- NbCrC (space group No. 129): r²SCAN modulus of elasticity in shear 154 GPa, elastic modulus 359 GPa
- Mg3Mo2F12 (space group P-421m): r²SCAN modulus of elasticity in shear 24 GPa, elastic modulus 66 GPa
- Ba3MoO6 (space group P1): r²SCAN modulus of elasticity in shear 36 GPa, elastic modulus 96 GPa
- K$_{4}$Sc$_{14}$Se$_{21}$ (space group No. 12): r²SCAN modulus of elasticity in shear 25 GPa, elastic modulus 62 GPa
- Zr$_{14}$O$_{3}$N$_{13}$ (space group No. 6): PBEsol modulus of elasticity in shear 132 GPa, elastic modulus 330 GPa
- Na3Y4AgSe2S6 (space group R-3m): r²SCAN modulus of elasticity in shear 29 GPa, elastic modulus 72 GPa
- FeSi$_{15}$H$_{14}$ (space group No. 1): r²SCAN modulus of elasticity in shear 38 GPa, elastic modulus 96 GPa
- VNi4Cu2Pb (space group I-4m2): r²SCAN modulus of elasticity in shear 33 GPa, elastic modulus 89 GPa
- IrGe$_{4}$As$_{3}$ (space group No. 1): r²SCAN+rVV10 modulus of elasticity in shear 72 GPa, elastic modulus 177 GPa
- ordered SrTe$_{0.5}$S$_{0.5}$ (space group No. 166): r²SCAN+rVV10 modulus of elasticity in shear 29 GPa, elastic modulus 70 GPa
- Ca$_{4}$Ga$_{2}$As$_{2}$Te$_{3}$ (space group No. 166): r²SCAN+rVV10 modulus of elasticity in shear 32 GPa, elastic modulus 79 GPa
- NaAgAl$_{2}$Se$_{4}$ (space group No. 82): r²SCAN+rVV10 modulus of elasticity in shear 13 GPa, elastic modulus 35 GPa
- Ti$_{7}$Al$_{3}$B$_{20}$ (space group No. 47): r²SCAN modulus of elasticity in shear 228 GPa, elastic modulus 522 GPa
- HfTa2B2C2 (space group P-6m2): r²SCAN modulus of elasticity in shear 229 GPa, elastic modulus 548 GPa
- Cu$_{2}$CdO$_{4}$ (space group No. 88): r²SCAN modulus of elasticity in shear 56 GPa, elastic modulus 150 GPa
- Sr$_{2}$LaCuNi$_{2}$Mo$_{2}$O$_{12}$ (space group No. 4): r²SCAN+U modulus of elasticity in shear 57 GPa, elastic modulus 151 GPa